Calculated properties

Q: What does CCSD(T) with measured sublimation enthalpies give for the reaction Ir(MeCp)(chd)(g) + 9/4 N2H4(g) → Ir(s) + C6H6(g) + 9/2 HCN(g) + 15/4 H2(g) + 3/2 CH4(g) (chd: 1,3-cyclohexadiene)?
A: The reaction enthalpy at 298 K is 1.47 eV.

Q: What does ωB97M-V with measured sublimation enthalpies give for the reaction Ru(CH2CHCHCH2)(PhEt)(g) + 4 CH3CH2OH(g) → Ru(s) + 4 CH3CHO(g) + 6 C2H4(g) (PhEt: ethylbenzene) (remark: this method missed its lab check)?
A: The reaction enthalpy at 298 K is 3.67 eV.